DFT results

1. α-quartz SiO2 (P3221), interstitial Au, charge 0, spin 1/2, about C1 symmetry, nucleus: Au with 4 O at 2.33 to 2.65 Å and 1 Si at 2.42 Å, part of the defect and with the most spin: HSE06 (remark: transition-metal guests' couplings missed their lab check; this charge is never the stable one) isotropic hyperfine parameter a for ¹⁹⁷Au 2313 MHz, axial hyperfine constant b of the ¹⁹⁷Au nucleus (where A∥ = a + 2b) 2.00 MHz
2. a 3-atom Pt cluster on Si(111), with one CH3 on each top Si atom, lowest form found, unreacted with the surface: r2SCAN+rVV10 (remark: this method missed its lab check; may include a change of the surface itself; rests on an intact structure that is metastable against reacting with the surface) energy per atom relative to the bulk metal 2.79 eV, energy released per atom on forming the adsorbed cluster from free gas-phase atoms (positive if exothermic) 3.32 eV
3. amorphous InGaZnO4 generated with a cooling rate of 270 K/ps, Zn atom (bonded to 4 O; 3.32 Å from the defect) at interstitial H (charge -1; as a hydroxyl; nearest metals Zn at 2.6 Å, In at 2.7 Å, In at 2.7 Å, In at 2.7 Å and In at 2.9 Å): HSE06 on r2SCAN geometries (remark: such values missed their lab check; a learned potential made the glass; it may ionize in a larger cell; metals trap two of the electrons, and in HSE06 such forms are almost never as stable as charge +1) ⁶⁷Zn quadrupole coupling constant (C_Q) -23.3 MHz
4. HCOOH on Mo(111): rev-vdW-DF2 (remark: this method missed its lab check on binding energies) Gibbs free energy change on adsorption (harmonic) at 200 °C and 10 Pa -0.48 eV, Gibbs free energy change on adsorption (harmonic) at 300 °C and 10 Pa -0.22 eV, Gibbs free energy change on adsorption (harmonic) at 400 °C and 10 Pa 0.04 eV
5. WOF4 on the hydroxylated (0001) face of alpha-phase Al2O3 bearing 15.3 bridging OH nm⁻², non-dissociative adsorption, θ = 0.73 nm⁻²: r2SCAN+rVV10 shortest bond from adsorbate W to surface O 2.29 Å, shortest donor-H-to-acceptor distance in O-H···F hydrogen bonds from the surface 1.88 Å, largest W-F bond length change upon adsorption 0.041 Å, largest W-O bond length change upon adsorption 0.010 Å
6. aminated monoclinic HfO2(001), with 3.8 bridging NH2 and 3.8 bridging OH per nm², band of the twist of NH2 bonded to two Hf (mixed with the wag of NH2 bonded to two Hf; 4 modes per cell), cell area 1.1 nm²: PBEsol (remark: not checked against measurements) IR intensity per cell with the field normal to the surface 4.6 km/mol
7. freestanding (101)-oriented tetragonal ZrO2 (P42/nmc) thin film with a thickness of 6 cation layers, indexed with a = 3.6 Å, b = 3.6 Å, c = 5.2 Å, clean slab, 2 Zr replaced by Y in the middle layers, with 1 O vacancy, per 45 Å² cell: r2SCAN+rVV10 (remark: not checked against measurements; the doped film is only metastable) ΔE_sol (host + bixbyite Y2O3 → doped host + monoclinic ZrO2) -0.106 eV per Y, unsigned change in vacuum-level step relative to the undoped film 0.05 eV
8. β-SiC, B on the Si site, q = -1, defect density 1×10²⁰ cm⁻³, RTA at 300 K, without phonon-carrier scattering: HSE06 (partly with r2SCAN force constants) + T-matrix and Boltzmann transport (remark: the same calculation in r2SCAN missed its lab check on dopants that give free carriers; the defect's scattering is probably a little low) cut-off frequency below which phonon modes account for 50% of the lattice heat conduction 4.7 THz, phonon mean free path at 50% cumulative thermal conductivity 790 nm
9. interstitial Ru in amorphous Si3N4, charge state 0, averaged over the lowest-energy site in each cell: HSE06 on r2SCAN geometries (remark: not checked against measurements; a learned potential made the glass; the guest binds to a flaw of the glass in some cells) E_sol vs. isolated Ru atom -3.51 eV
10. electron-impact ion-pair formation from gas-phase BOCl2 giving BCl2⁺ and O⁻: B2GP-PLYP-D3(BJ)//ωB97X-D3(BJ) (remark: not checked against measurements) minimum energy thermochemically required for the reaction at 0 K 11.62 eV
11. sinoite (Si2N2O), Al on the Si site, charge 0, spin 1/2, about C1 symmetry, nucleus: Al with 1 O at 1.69 Å and 3 N at 1.80 to 1.93 Å, part of the defect, 1.93 Å from the atom with the most spin: PBEsol on HSE06 geometries (remark: the isotropic part lacks core polarization) ²⁷Al isotropic hyperfine coupling constant -14.5 MHz, ²⁷Al anisotropic hyperfine constant b (A∥ = a + 2b) 0.32 MHz
12. Ga2O3 in the amorphous phase, O atom (bonded to 3 Ga; 3.83 Å from the defect) at an O vacancy holding one H (charge +1; as H on metal; the missing O was bonded to 3 Ga; nearest metals Ga at 1.7 Å, Ga at 2.0 Å, Ga at 2.0 Å, Ga at 2.9 Å and Ga at 3.1 Å): r2SCAN (remark: not checked against measurements; a learned potential made the glass; without the cell's charged background, about 0.2 eV higher per unit of positive charge; with the core hole its sign may differ) O 1s BE shift (initial state only) vs. mean O BE of the defect-free film -0.45 eV, initial-state O 1s core-level binding energy shift relative to the same atom in the defect-free structure -0.01 eV